Computed values

Y-Sc-Pt-Pd compound Y2ScPt6Pd3 in C2/m, biaxial ε∥ = -1.5%, (010) plane by PET-MAD-S 1.6 (machine-learned potential) (remark: without LO-TO splitting) → ω_max(Γ) 229 cm^-1
zinc tin lead antimonide Zn2SnPbSb4 in I-4 by PBEsol (remark: without LO-TO splitting) → ω_max(Γ) 201 cm^-1
MgCd3S2Se2 in R3m by r2SCAN (remark: without LO-TO splitting) → ω_max(Γ) 361 cm^-1
Mn-Co-Al compound Mn2CoAl in F-43m, +0.5% strain applied along the [001] axis by MACE-MPA-0 (machine-learned potential) (remark: without LO-TO splitting) → ω_max(Γ) 277 cm^-1
Ta-W compound Ta4W in R-3m by PBEsol (remark: without LO-TO splitting) → ω_max(Γ) 175 cm^-1
Ta-W-Nb compound Ta2W4Nb in R-3m by PBEsol (remark: without LO-TO splitting) → ω_max(Γ) 246 cm^-1
copper silver chloride Cu3AgCl4 in I-42m, +1.6% biaxial (001) strain at constant perpendicular cell length by HSEsol (remark: without LO-TO splitting) → ω_max(Γ) 231 cm^-1
Mg4IrCu in I422, at 7.5 GPa by r2SCAN (remark: without LO-TO splitting) → ω_max(Γ) 341 cm^-1
In4AlGaP2As4 in Cm, biaxial ε∥ = -1.5%, (001) plane by PBEsol (remark: without LO-TO splitting) → ω_max(Γ) 359 cm^-1
indium nickel fluoride InNiF6 in R-3 by PET-OMat-S (machine-learned potential) (remark: without LO-TO splitting) → ω_max(Γ) 608 cm^-1
Cd-Cu compound CdCu in P4/mmm by PBEsol (remark: without LO-TO splitting) → ω_max(Γ) 170 cm^-1
Ti2Bi5S12 in C2/m by MACE-MPA-0 (machine-learned potential) (remark: without LO-TO splitting) → ω_max(Γ) 330 cm^-1
barium zinc oxide Ba2ZnO3 in Immm by PBEsol (remark: without LO-TO splitting) → ω_max(Γ) 418 cm^-1
strontium yttrium gold sulfide SrYAuS3 in Cmcm by MACE-MPA-0 (machine-learned potential) (remark: without LO-TO splitting) → ω_max(Γ) 295 cm^-1
Ca4N2ClI in R-3m, -1.2% biaxial strain in the (11-20) plane by SevenNet-l3i5 (machine-learned potential) (remark: without LO-TO splitting) → ω_max(Γ) 409 cm^-1
BaSr4N2Se2 in C2/m, in the BaSr4N2S2 lattice by r2SCAN+D3(BJ) (remark: without LO-TO splitting) → ω_max(Γ) 398 cm^-1